Crystal; Space group; Case; Functional; Result; experimental value
InGaAsSb; Pm; -; PBE; enthalpy of formation -0.17 eV per atom; -
rhombohedral GaAl3O6; R-3; +2% biaxial strain in the (0001) plane; PBEsol; static k value 10.9; -
orthorhombic RuCuAl2; Cmme; -2.4% uniaxial strain along [100]; MACE-MPA-0 (machine-learned potential); "ΔE vs. the undeformed cell 8.231 meV atom⁻¹; uniaxial normal stress (compression negative) -8.422 GPa"; -
tetragonal SmFe4Ga8; I4/mmm; -; PBE; "cell parameter a 8.771 Å; c-axis length 5.070 Å"; -
hcp Ag; P63/mmc; -; SCC-DFTB (tight binding); compression modulus 106 GPa; Ag (Fm-3m): bulk modulus = 100 GPa (approximate value)
Ca2NiOsO6; P21/c; -; r2SCAN; maximum atom-resolved spin moment 1.610 μB; -
orthorhombic SnGe7; Pmm2; -; SevenNet-l3i5 (machine-learned potential); volume 25.0 A^3/atom; -
B2 TiRu; Pm-3m; -; MS2; "density of states N(E) averaged over approximately EF ± 0.2 eV 0.227 states/eV per atom; Fermi-surface average of vF 7.522 10⁵ m/s"; -